DFT results

- CoNiCu in P3m1, no. 156: PBEsol total magnetic moment per atom 0.73 Bohr magnetons per atom
- ordered In0.5Ga0.5Se in P-6m2, no. 187: PBE+D3(BJ) shear modulus (VRH average) 16.37 GPa, aggregate Young's modulus Y (VRH) 41.36 GPa, elastic modulus C11 75.55 GPa, elastic modulus C12 22.64 GPa, elastic modulus C13 11.31 GPa
- V4O in Pm-3m, on the lattice of V4N: PBEsol calculated band-gap energy 0.00 eV
- HfZr3S8 in I-42m: PBE ΔE_f -1.35 eV/atom
- ordered Sn0.3Ge0.7 in R3m, no. 160: PET-OMAD-S (machine-learned potential) (remark: without LO-TO splitting) ω_max(Γ) 261 cm⁻¹
- CuCdZn4O6 in Cm, no. 8: PBE total magnetic moment per atom 0.08 Bohr magnetons per atom
- Sc2ZnSnO6 in P-6m2, no. 187, at 8 GPa: HSE06 calculated direct gap E_g,dir 1.890 eV
- HfMoS4 in P-4m2, no. 115: PBEsol (remark: doubtful) DOS near E_F (about ±0.2 eV) 0.302 states/eV per atom, maximum atom-resolved spin moment 1.347 μ_B